Calculated properties

With rev-vdW-DF2 with spin-orbit coupling, we obtain for a film of 4 WSe2 monolayers stacked AbA, BcB, CaC, AcA from bottom to top (sites labeled bottom to top, uppercase for anions and lowercase for cations) (remark: not checked against measurements) a mean electrostatic potential at layer 2's atoms minus layer 1's (from the bottom) of -42.5 mV, a mean electrostatic potential at layer 3's atoms minus layer 2's (from the bottom) of -52.5 mV and a mean electrostatic potential at layer 4's atoms minus layer 3's (from the bottom) of -10.7 mV.